one Na atom on free-standing monolayer 1H-WSe2 with two neighbouring Se vacancies in the upper face (where it lands from above) was studied in r2SCAN+rVV10, where its net atomic charge of Na from Bader analysis equals 0.88 e, its μ_Na (Hirshfeld) equals 0.01 Bohr magnetons, its net spin moment equals 1 Bohr magnetons and its minimum Na–W distance equals 3.26 Å.